Calculated properties

Within GGA-PBEsol, the (11$\bar{2}$0) facet of Cs$_2$GeCS [P$\bar{6}$m2] (7.1 Å film) (remark: doubtful: the cells may differ in a second way, such as a distortion that only some of them made, so their differences needn't come from the stated change) is found to have a surface energy of -0.36 J/m2.
Within GGA-PBE, the (001) facet of perovskite calcium tin oxide (8.4 Å film) is found to have a surface energy of 1.13 J/m2.
Within MACE-MPA-0 (machine-learned potential), the (110) facet of zincblende magnesium selenide (4.2 Å film) is found to have a surface energy of 0.38 J/m2.
Within GGA-PBE, the (0001) facet of hexagonal sodium antimonide [P6$_3$/mmc] (14.3 Å film) is found to have a surface energy of 0.26 J/m2.